First-principles data

amorphous InGaZnO_x (In/Ga/Zn molar ratio 2/1/2), In atom (bonded to 5 O at 2.09 to 2.31 Å), pristine, quenched model 4
functional: LAK on r2SCAN geometries
remark: such values missed their lab check, which had only other elements; a learned potential made the glass
quadrupole coupling C_Q of ¹¹⁵In: 166 MHz

bare Mo(110), Ru atom (bonded to 7 C, and to 4 Mo of the surface) of intact adsorbed (2,4-dimethylpentadienyl)(ethylcyclopentadienyl)ruthenium, coverage 0.89 per nm²
functional: r2SCAN on r2SCAN+rVV10 geometries
remark: partly dissociated, with a bond stretched by over 18%
Bader charge of Ru (ground state): 0.18 e
Bader charge of Ru (with the core hole, counting its charge): -0.12 e
adsorbate's gain of Bader electrons with the core hole (which overstates the charge transfer): 1.00

wurtzite beryllium oxide, Ru substituting for Be (RuBe)
functional: hybrid DFT (HSE06)
distance from the Ru atom to its nearest neighbour, O (charge 0): 2.00 Å
displacement of the Ru atom from the lattice site (charge 0): 0.28 Å
distance from the Ru atom to its nearest neighbour, O (charge -1): 2.06 Å
displacement of the Ru atom from the lattice site (charge -1): 0.04 Å
distance from the Ru atom to its nearest neighbour, O (charge -2): 1.98 Å
displacement of the Ru atom from the lattice site (charge -2): 0.37 Å

T-phase (P4mm) KNbO3 (001) layer between two grounded Pd (001) contacts, 17 cation planes thick, ending in KO, fcc Pd strained to fit the film, abrupt single-domain model
functional: PBEsol with a finer k-mesh on r2SCAN+rVV10 geometries
remark: the same calculation in HSE06 missed its lab check
electron barrier (interface that the polarization points away from): 1.25 eV
electron barrier (interface that the polarization points toward): 0.54 eV
hole barrier (interface that the polarization points away from): 0.29 eV
hole barrier (interface that the polarization points toward): 1.00 eV

gas-phase dissociative electron attachment e⁻ + ZrCl(OMe)2 → ZrCl(OMe)⁻ + OCH3
functional: B2GP-PLYP-D3(BJ)//ωB97X-D3(BJ)
remark: not checked against measurements
thermochemical threshold energy at 0 K: 4.27 eV

gaseous Al(CH2tBu)Cl2, name: dichloro(neopentyl)aluminium
functional: binary-encounter-Bethe (BEB) theory on Hartree-Fock orbitals with an ωB97M-V threshold
remark: not checked against measurements
electron-impact ionization rate coefficient (Maxwellian electrons, kT = 2 eV): 3e-16 m³/s
electron-impact ionization rate coefficient (Maxwellian electrons, kT = 3 eV): 3.1e-15 m³/s
electron-impact ionization rate coefficient (Maxwellian electrons, kT = 5 eV): 2.4e-14 m³/s
electron-impact ionization rate coefficient (Maxwellian electrons, kT = 10 eV): 1.4e-13 m³/s

amorphous InGaZnO_x (In/Ga/Zn molar ratio 2/2/1), O atom (bonded to 1 In, 1 Ga and 1 Zn; 2.79 Å from the defect) at interstitial H (charge -1; as a hydroxyl; nearest metals Ga at 2.4 Å, In at 2.6 Å, In at 2.6 Å, In at 2.6 Å and In at 2.9 Å)
functional: HSE06 on r2SCAN geometries
remark: such values missed their lab check; a learned potential made the glass; it may ionize in a larger cell; metals trap two of the electrons, and in HSE06 such forms are almost never as stable as charge +1
quadrupole coupling C_Q of ¹⁷O: 5.80 MHz

vacant O site near the junction of Si4O5N2 with the (001) surface of Si, 4.7 Å into the amorphous Si4O5N2 from interface 1, total charge 0, reaction: among the atoms of Si-Si + H2, a step that breaks H-H and forms Si-H and Si-H
functional: RPBE
remark: one path at one site in one model; a more direct path may be much lower; may include a change elsewhere in the stack; not checked against measurements
forward barrier: 1.29 eV
reverse barrier: 3.49 eV

wurtzite Al0.67Sc0.33N doped with 16.7% B on the cation sites, no applied stress, one SQS realization with cell contents Al24Sc16B8N48
functional: r2SCAN+rVV10
mean Bader charge of Al: 2.49 e
mean Bader charge of Sc: 1.89 e
mean Bader charge of B: 2.23 e
mean Bader charge of N: -2.25 e

HfO2/SiO2 gate stack on Si(001), O atom (bonded to 2 Si at 1.64 to 1.68 Å with an angle of 126°; 2.7 Å from the defect's centre; 1.8 Å into the amorphous SiO2 from the SiO2/HfO2 interface nearest the channel's lower face) at an O vacancy (charge 0; 1.3 Å into the amorphous SiO2 from the Si/SiO2 interface at the channel's lower face) in a stack
functional: HSE06 ΔSCF
remark: atoms' shifts narrowly missed their lab check; one small model of the interface
core-level O 1s binding-energy shift (relative to the same atom without the defect): -0.43 eV

reaction SiF* + H* → HF* + Si* on Mo/Si-terminated tetragonal MoSi2(110)
functional: r2SCAN+rVV10//rev-vdW-DF2
remark: the same calculation in rev-vdW-DF2 missed its lab check; a lower path, on which other bonds change too, may exist
activation barrier from the separately adsorbed reactants: 2.24 eV

amorphous GaZnO_x (Ga/Zn = 1/5), Zn atom (neighbours O at 1.90, 1.93 and 2.00 Å; nearest metal Zn at 2.62 Å; 1.88 Å from the defect) at an O vacancy holding one H (charge 0; as H on metal; the missing O was bonded to 4 Zn; nearest metals Zn at 1.9 Å, Zn at 1.9 Å, Zn at 1.9 Å, Zn at 2.7 Å and Zn at 2.9 Å)
functional: HSE06 on r2SCAN geometries
remark: not checked against measurements; a learned potential made the glass; it may ionize in a larger cell; the isotropic part lacks core polarization; this form is never the stable one in HSE06
isotropic ⁶⁷Zn hyperfine coupling: 237 MHz
principal ⁶⁷Zn hyperfine value (smallest in size): 224 MHz
principal ⁶⁷Zn hyperfine value (middle in size): 228 MHz
principal ⁶⁷Zn hyperfine value (largest in size): 259 MHz

TaI2 on the Al-terminated (110) surface of Al3Ta
functional: RPBE//rev-vdW-DF2
remark: the same calculation in rev-vdW-DF2 missed its lab check
formation energy (against Ta(s), HI(g) and H2(g)): -1.95 eV

Ru(EtCp)2 adsorbed on bare bixbyite In2O3(111), associative (non-dissociative) adsorption at 0.56 nm⁻²
functional: r2SCAN+rVV10
net Bader charge on the adsorbate: 0.07 e
vacuum level shift on adsorption: -0.76 eV

quartz (silica) (space group P3221), C substituting for Si adjacent to the O self-interstitial (C_Si–O_i), charge 0, atom: O with 1 C at 1.41 Å and 1 O at 1.46 Å, part of the defect
functional: PBEsol ΔSCF on r2SCAN geometries
remark: such values missed their lab check
core-level O 1s binding-energy shift (relative to the perfect crystal): 1.56 eV

non-crystalline LaAlO3, reaction La-O + H2O → La-OH + H-O of one molecule with one La-O bond, one scissile bond of 2.5 Å picked for a low-energy TS, attacked La centre bearing 6 O, departing O bearing 1 Al and 3 La at 91°, 111° and 141° to the scissile bond
functional: rev-vdW-DF2 on r2SCAN+rVV10 geometries
remark: not checked against measurements; a learned potential made the glass; other bonds change too; the search is unsure in glasses with a metal
energy of the molecule beside the bond before it reacts (relative to the free gas and the empty glass): -0.72 eV